First-principles data

PET-MAD-S 1.6+D3(BJ) (machine-learned potential) gives HRhS₂ (space group Pmn2₁, No. 31) (+0.8% biaxial strain in the (010) plane) an atomic volume of 15.9 A^3/atom.
PET-OMAD-S (machine-learned potential) gives InGa5BN7 (space group R3m) a minimum optical phonon frequency ω_min at the Γ point (imaginary modes negative) of 54.27 1/cm.
r²SCAN gives RhPtNiGa (space group F4̄3m, No. 216) a near-Fermi-level density of states (DOS, window half-width ≈ 0.2 eV) of 0.980 states/eV per atom, an average electron speed at the Fermi level of 2.066 10⁵ m/s, a spin polarization near the Fermi level of -82.61 %, a maximum local spin moment of 0.875 μB and an orbital moment m_orb of the most strongly magnetic element of 0.039 μB.
r²SCAN gives TiCo₆Pt₅ (space group Cmmm, No. 65) (on the lattice of TiCo6Al5) (remark: doubtful) a magnetic moment of 0.95 Bohr magnetons per atom.
optB88-vdW predicts that Pb₂SbTe₂Se (space group Pm, No. 6) has a ΔEf of -0.18 eV per atom.
r²SCAN gives Sr₂PdGa₃ (space group Fmmm, No. 69) an a of 8.849 Å, a cell parameter along the b axis of 9.223 Å, a c lattice constant of 14.88 Å, a D_calc of 5.368 g cm⁻³ and a mean distance to the closest neighbouring atom of 2.777 Å.
MS0 gives ScBiO₃ (space group Cc, No. 9) (+1.5% uniaxial strain along [001], other dimensions held) a calculated direct gap Eg,dir of 3.051 eV.
r²SCAN predicts that CoPdSi₄ (space group P4/mmm, No. 123) has an a of 3.792 Å, a c lattice constant of 5.849 Å, a D_calc of 5.484 g cm⁻³ and a mean distance to the closest neighbouring atom of 2.338 Å.
vdW-DF-C09 predicts that CTe₂ (space group Cmce, No. 64) (at 1.5 GPa) (remark: without LO-TO splitting) has a highest phonon wavenumber at q = 0 (without LO–TO splitting) of 967 1/cm.
r²SCAN predicts that CaPbSn₂O₆ (space group Pmm2, No. 25) (at 12 GPa) has a longest O bond length in the first coordination shell of 2.045 Å and a ΔV/V of -6.638 %.
HISS predicts that NbCr₃Al₂C₂ (space group P3m1, No. 156) (-1% biaxial strain in the (0001) plane) has a calculated electronic band gap of 0.00 eV.
HSE predicts that CdSbAs (space group P3m1, No. 156) has a calculated electronic band gap of 0.00 eV.
r²SCAN gives MnRh2Ga (space group Fm-3m) a ΔEf of -0.69 eV per atom.
HSE predicts that chalcopyrite CuGaSe₂ (space group I4̄2d, No. 122) (+1.6% biaxial strain in the (110) plane) has an out-of-plane strain normal to (110) of -0.966 %.
PET-OMat-S (machine-learned potential) gives Ca2Pt4AgSb3 (space group P-4m2) a ΔEf of -0.64 eV per atom.
EAM (force field) gives FeCo₃Pt₃ (space group R3m, No. 160) an atomic volume of 12.7 A^3/atom.
HSE gives CoTe (space group P4/nmm, No. 129) a near-Fermi-level density of states (DOS, window half-width ≈ 0.2 eV) of 0.725 states/eV per atom and an average electron speed at the Fermi level of 4.109 10⁵ m/s.
Tersoff (force field) gives GeSi₅ (space group P3̄m1, No. 164) (-1% uniaxial strain along [0001]) (remark: without LO-TO splitting) a highest phonon wavenumber at q = 0 (without LO–TO splitting) of 536 1/cm.
r2SCAN+D3(BJ) predicts that NiGa2S4 (space group C2/m) (-3% biaxial strain in the (001) plane) has a maximum local spin moment of 1.309 μB.
r²SCAN predicts that BaSiP₂O₈ (space group C2/m, No. 12) (-0.8% biaxial strain in the (001) plane) has an atomic volume of 12.3 A^3/atom.
N12 predicts that Ba4Co4SiGe3 (space group I4mm) (+1% biaxial strain in the (001) plane) has a near-Fermi-level density of states (DOS, window half-width ≈ 0.4 eV) of 0.838 states/eV per atom, an energy relative to the unstrained structure of 1.543 meV/atom and an average in-plane stress (σxx + σyy)/2 (tensile > 0) of 0.862 GPa.
GGA-PBEsol gives LiTiPb₂O₆ (space group R3, No. 146) a near-Fermi-level density of states (DOS, window half-width ≈ 0.2 eV) of 0.282 states/eV per atom.
SCAN gives Ta₂RuCo (space group P4/mmm, No. 123) (remark: doubtful: it includes the strain energy of another functional's geometry) a ΔEf of -0.33 eV per atom.
r2SCAN+rVV10 predicts that SrHfPb₂O₆ (space group F4̄3m, No. 216) has an atomic volume of 14.4 A^3/atom.
r²SCAN predicts that Ag₂CdZn₃Ga₂S₈ (space group P1, No. 1) (at 4 GPa) has a conduction-band effective mass of 0.19 m_0.
GGA-PBEsol gives NiPtAgCuRu₄ (space group Pmm2, No. 25) a near-Fermi-level density of states (DOS, window half-width ≈ 0.2 eV) of 1.548 states/eV per atom.
r²SCAN predicts that NbZnGa (space group P63/mmc) has a calculated electronic band gap of 0.00 eV.
GGA-PBEsol gives PbBPO₅ (space group P3₂21, No. 154) a strong-absorption onset (α = 10 μm⁻¹) of 4.869 eV, a reflectivity at 589 nm of 11.19 %, a refractive index n (λ = 589 nm) of 2.005, a k at 589 nm of 0.000, a refractive index n (λ = 193 nm) of 2.591 and a k at 193 nm of 0.926.
MACE-MPA-0 (machine-learned potential) predicts that pyrochlore Lu₂Os₂O₇ (remark: without LO-TO splitting) has a highest phonon wavenumber at q = 0 (without LO–TO splitting) of 666 1/cm.
HSE predicts that VMoSi₃C₅ (space group P3m1, No. 156) (on the lattice of TaMoSi3C5) has a calculated electronic band gap of 0.00 eV.
GGA-PBEsol gives ZnGaSiN₃ (space group Cc, No. 9) a strong-absorption onset (α = 10 μm⁻¹) of 4.476 eV, a reflectivity at 589 nm of 17.36 %, a refractive index n (λ = 589 nm) of 2.428, a k at 589 nm of 0.000, a refractive index n (λ = 193 nm) of 2.714 and a k at 193 nm of 1.248.
N12 predicts that Na2Li2MoO4 (space group C2/m) has a near-Fermi-level density of states (DOS, window half-width ≈ 0.2 eV) of 0.388 states/eV per atom, a spin polarization near the Fermi level of 89.90 % and a maximum local spin moment of 1.591 μB.